According to AM05, rhombohedral GeMg2O6Sn (space group No. 146) has a mean electron effective mass of 0.26 m_e.

At the PBE level, an ultrathin sheet of germanium monoselenide (in-plane uniaxial ε = +0.8%, ⊥ shortest lattice translation) (remark: doubtful: the k-points may have missed a band edge, or a crossing of bands) shows a mean electron effective mass of 0.31 m_e.

At the revPBE level, rhombohedral Li2NbO6Ta (space group No. 148) (-1% strain applied along the [11-20] axis) (remark: doubtful) shows a mean electron effective mass of 0.62 m_e.

According to SCAN, ScInGaN3 (space group P3m1) has a mean electron effective mass of 0.40 m_e.